Computed values

compound  space group  method  largest atomic moment [μB]  magnetisation [T]  lead of parallel spins over the best other order [meV per magnetic atom]
As4HgMnO12  #162  r2SCAN+U  4.34  0.00  -2